Formula & Space group & System & Method & Remark & Electron affinity (EA) [eV] & observed \\
\hline
monoclinic NaAsS$_2$(001) surface & C2/c, no. 15 & 13.7 Å thick & r²SCAN+rVV10 & - & 3.9 & - \\
orthorhombic ordered ZrS$_{0.5}$Se$_{1.5}$ & Pmn2$_1$, no. 31 & nanosheet, layer count 1 & HSEsol & - & 5.1 & - \\
Mg3BN3 & P4/mmm & (110) surface, 8.7 Å film & DFT (PBEsol) & - & 3.3 & - \\
AuGaSe2 & I-42m & (101) surface, 15.4 Å film & r²SCAN-L & - & 4.4 & - \\
AgBS$_2$ & - & thin film exposing the (100) face, around 13 Å in thickness, indices relative to the ordered structure's axes, outermost S exchanged for O & r2SCAN meta-GGA & - & 4.1 & - \\
tetragonal KNa$_2$CrO$_4$(100) surface & I$\bar{4}$2m, no. 121 & 5.7 Å thick & HSE06 hybrid DFT & - & 2.7 & - \\
cubic lithium hexafluorophosphate (LiPF$_6$) & Fm$\bar{3}$m, no. 225 & (110)-oriented surface, 12.9 Å thick & r2SCAN meta-GGA & - & 1.5 & - \\
monoclinic RbCaBrI$_2$(010) surface & P2$_1$/m, no. 11 & 4.6 Å thick & DFT (PBEsol) & - & 2.4 & - \\
Bi2In2Sb2Te9 & C2/m & sheet, 1 layer & SOGGA & - & 4.7 & - \\
trigonal ordered Sr$_{0.5}$Ca$_{0.5}$ZnSi(11$\bar{2}$0) surface & P$\bar{3}$m1, no. 164 & 4.2 Å thick & HISS & - & 2.7 & - \\
orthorhombic ordered AgCl$_{0.5}$Br$_{0.5}$(010) surface & Fmm2, no. 42 & 11.8 Å thick & r2SCAN meta-GGA & - & 4.3 & - \\
KAuCdS2 & P2/c & (010) surface, 5.3 Å film & r²SCAN+rVV10 & - & 2.6 & - \\
A-type gadolinium oxide(11$\bar{2}$0) surface & - & 3.7 Å thick & HISS & - & 1.3 & Gd2O3 (Ia-3): electron affinity 2.5 eV \\
orthorhombic ordered GaP$_{0.6}$As$_{0.4}$(100) surface & Imm2, no. 44 & 7.8 Å thick & rSCAN & - & 4.1 & - \\
tetragonal Fr$_2$AgAuCl$_6$(100) surface & I4/mmm, no. 139 & 10.9 Å thick & r2SCAN meta-GGA & - & 5.2 & - \\
orthorhombic Ag$_2$GeS$_2$Se(110) surface & Cmc2$_1$, no. 36 & 18.0 Å thick & DFT (PBEsol) & - & 4.8 & - \\
triclinic copper(II) tantalate (CuTa$_2$O$_6$) & P$\bar{1}$, no. 2 & (100)-oriented surface, 14.6 Å thick & HSEsol & not the ground state & 4.1 & - \\
monoclinic Hf$_3$Se$_4$Te$_2$ & C2/m, no. 12 & nanosheet, number of layers: 2 & HSE06+D3 & - & 4.8 & - \\
trigonal Al$_2$WO$_6$(11$\bar{2}$0) surface & P$\bar{3}$1m, no. 162 & 9.5 Å thick & revTPSS & - & 4.8 & - \\
Sn5Ge3O8 & Pmm2 & sheet, 2 layers & DFT-LDA & doubtful & 4.0 & - \\
CdSn3Se4 & R-3m & (10-10) surface, 6.0 Å film & r2SCAN meta-GGA & - & 4.7 & - \\
rhombohedral ordered Mg$_{0.2}$Cd$_{0.2}$Zn$_{0.6}$Te(11$\bar{2}$0) surface & R3m, no. 160 & 4.4 Å thick & HSE06 hybrid DFT & - & 2.8 & - \\
monoclinic ordered InSe$_{0.75}$S$_{0.25}$ & Pm, no. 6 & nanosheet, number of layers: 2 & DFT-LDA & doubtful & 5.0 & - \\
orthorhombic Mg$_3$WN$_3$(001) surface & Cmcm, no. 63 & 4.4 Å thick & HSE06 hybrid DFT & - & 2.5 & - \\